Q: What does PBEsol give for B-tantalum pentoxide (space group C2/c)?
A: The theoretical energy band gap is 3.1 eV.
In experiments on Ta2O5 (phase not stated), the band gap is 3.9 eV.